Q: What does r2SCAN+rVV10 on rescaled r2SCAN geometries give for the V_Ta–O complex in tantalum heminitride (P-31m, #162) (O with 5 Ta and 2 N neighbors) (remark: not checked against measurements)?
A: The binding energy of interstitial oxygen to the vacancy excluding ZPE (positive for attraction) is 1.53 eV and the vacancy trap binding energy for the oxygen interstitial (attraction positive, r2SCAN ZPVE included) is 1.53 eV.

Q: What does PBEsol on rescaled r2SCAN geometries give for O trapped at a vacancy of Sc in Al3Sc (Pm-3m) (O next to 3 Al) (remark: not checked against measurements)?
A: The binding energy of interstitial oxygen to the vacancy excluding ZPE (positive for attraction) is 0.23 eV and the vacancy trap binding energy for the oxygen interstitial (attraction positive, r2SCAN ZPVE included) is 0.23 eV.

Q: What does r²SCAN give for the V_Al–O complex in platinum dialuminide (Fm-3m, #225) (O adjacent to 3 Al, after one Pt hops from its regular site into the Al vacancy) (remark: not checked against measurements; a lower, broken-up form of the interstitial isn't counted)?
A: The binding energy of interstitial oxygen to the vacancy excluding ZPE (positive for attraction) is 0.92 eV and the ZPE-corrected binding energy of interstitial oxygen to the vacancy (positive for attraction) is 0.92 eV.

Q: What does r2SCAN+rVV10 on rescaled r2SCAN geometries give for the V_B–O complex in titanium diboride (P6/mmm, #191) (O coordinated by 1 B) (remark: not checked against measurements)?
A: The binding energy of interstitial oxygen to the vacancy excluding ZPE (positive for attraction) is 3.24 eV and the vacancy trap binding energy for the oxygen interstitial (attraction positive, r2SCAN ZPVE included) is 3.28 eV.

Q: What does PBEsol on rescaled r2SCAN geometries give for the V_Ni–O complex in nickel monoaluminide (Pm-3m, #221) (O with 4 Al and 1 Ni neighbors) (remark: not checked against measurements)?
A: The binding energy of interstitial oxygen to the vacancy excluding ZPE (positive for attraction) is 1.47 eV and the vacancy trap binding energy for the oxygen interstitial (attraction positive, r2SCAN ZPVE included) is 1.50 eV.

Task: estimate the PBEsol on rescaled r2SCAN geometries result for the V_Ir–O complex in AlIr (Pm-3m, #221) (O with 4 Al and 1 Ir neighbors) (remark: not checked against measurements; the real crystal is probably full of vacancies, unlike this ideal one).
Answer: binding energy of interstitial oxygen to the vacancy excluding ZPE (positive for attraction) 2.67 eV and vacancy trap binding energy for the oxygen interstitial (attraction positive, r2SCAN ZPVE included) 2.70 eV

Q: What does PBEsol on rescaled r2SCAN geometries give for the V_Ru–O complex in Al3Ru2 (I4/mmm, #139) (O coordinated by 5 Al) (remark: not checked against measurements)?
A: The binding energy of interstitial oxygen to the vacancy excluding ZPE (positive for attraction) is 2.53 eV and the vacancy trap binding energy for the oxygen interstitial (attraction positive, r2SCAN ZPVE included) is 2.56 eV.

Task: estimate the r2SCAN+rVV10 on rescaled r2SCAN geometries result for the V_Hf–O complex in hafnium(III) nitride (Fm-3m, #225) (O with 3 Hf and 4 N neighbors) (remark: not checked against measurements; a site further from the vacancy may bind it more).
Answer: binding energy of interstitial oxygen to the vacancy excluding ZPE (positive for attraction) 0.08 eV and vacancy trap binding energy for the oxygen interstitial (attraction positive, r2SCAN ZPVE included) 0.10 eV